Computed values

Within HSE06 hybrid DFT, InNbO$_6$Sr$_2$ in P2$_1$/c is found to have a theoretical band gap of 5.34 eV.